Crystal	Symmetry	Theory	Result
Li4Nb4SO7	Cm	MACE-MPA-0+D3(BJ) (machine-learned potential)	polycrystalline shear modulus in the Voigt-Reuss-Hill approximation 77.17 GPa; Young's modulus E in the Hill approximation 198.1 GPa; highest zone-center phonon frequency of the computed cell 552.7 cm⁻¹; energy of mixing ΔE_mix (reference states: LiNbO2 and LiNbS2, both in space group P63/mmc) 72.22 meV per atom; isotropic Poisson ratio (VRH) 0.283; longitudinal sound velocity v_l (polycrystalline) 6.911 km/s
MnP-type ZrTe	Pnma	DFT (r2SCAN)	Debye temperature Θ_D from the average sound velocity 293.9 K